Computed values

crystal; symmetry; system; functional; remark; result
SnRh12Mo2Ge; I4/mmm; -; PET-MAD-S 1.6 (machine-learned potential); -; "transverse acoustic velocity v_T in polycrystalline form 3.048 km s⁻¹; Debye temperature from elastic constants 418.1 K"
InIr2Sc; Fm-3m; point defect Sn_{In}, sublattice concentration 1/8; TM; doubtful: it includes the strain energy of another functional's geometry; substitution energy E_sub -0.1 eV
Pd5CuGa6; C2/m; neutral Pd vacancy (site 2 of 3), 36-atom cell, from the pure elements; GGA-PBEsol; -; E_form 1.0 eV
Sr2Zn3Al5; P-4m2; neutral Zn-on-Al antisite (site 2 of 4), 30-atom cell; GGA-PBEsol; doubtful; near-Fermi-level density of states (DOS, window half-width ≈ 0.4 eV) 0.366 states/eV per atom
(1 1 0)-oriented Sn2PbS2Se surface; Cmc2_1; thickness t = 17.0 Å; HSE; doubtful: the cells may differ in a second way, such as a distortion that only some of them made, so their differences needn't come from the stated change; surface formation energy 0.0 J/m2
(0 1 0)-oriented SnAuCa4N2 surface; Amm2; thickness t = 3.5 Å; PET-MAD-S 1.6 (machine-learned potential); doubtful: the cells may differ in a second way, such as a distortion that only some of them made, so their differences needn't come from the stated change; surface formation energy 0.9 J/m2
rutile SnO2; P42/mnm; (101) surface, 8.0 Å film; SevenNet-l3i5 (machine-learned potential); -; surface formation energy 1.4 J/m2
(0 1 0)-oriented Sn2AgAs3 surface; Cc; thickness t = 19.2 Å; HISS; doubtful: it includes the strain energy of another functional's geometry; surface formation energy 0.5 J/m2